DFT results

crystal & symmetry & system & experimental value & functional & result \\
\hline
R-phase BiFeO3 & - & -2% biaxial strain in the (10-10) plane & unstrained BiFeO3 (R3c): ordered moment = 3.8 μB (for Fe, approximate) & MS-B86bl & largest atomic spin magnetic moment 3.890 μB \\
Rh2ZnSi & P4/mmm & on the lattice of Rh2ZnAl & - & DFT (r2SCAN) & resistivity ρ at 300 K 15.6 μΩ cm \\